- (10-10)-oriented AlC$_2$V surface (space group P6$_3$mc), 5.7 Å thick film: LDA (remark: doubtful: it includes the strain energy of another functional's geometry) surface energy γ 1.9 J/m²
- beta-N$_4$Si$_3$: PBE0@PBE calculated maximum gap around the Fermi energy 6.486 eV, calculated gap between the highest occupied and lowest unoccupied levels 6.486 eV; vs experiment: N4Si3 (amorphous): band gap 5.0 eV (298 K)
- MoW$_2$ (space group Cmmm): PBE V/N 16 Å³ per atom
- AlAsIn$_2$P$_2$ (space group Imm2): r²SCAN a 4.123 Å, lattice parameter b 12.31 Å, c 5.828 Å
- GaAl4As2P3 (space group P1): PBEsol (remark: doubtful) effective mass of electrons 0.32 m₀
- wurtzite CdS (space group P63mc), (10-10) surface, 14.5 Å film: PBE0@PBE calculated E$_g$ 2.9 eV; vs experiment: bulk CdS (P63mc): band gap 2.42 eV (bulk)
- FeLiO$_2$ (space group I4$_1$/amd), Mn$_\text{Fe}$, 1 out of 8: PBEsol DOS within ~0.4 eV of E$_F$ 0.528 states/eV per atom, spin polarization P close to the Fermi level -45.78 %, total spin magnetic moment of the cell 25.47 μB, highest spin moment of any atom 3.512 μB
- layered hexagonal AlN (space group P6$_3$/mmc): PBE0@PBE calculated E$_g$ 5.4 eV; vs experiment: AlN (2H, P63mc): band gap 6.05 eV (direct)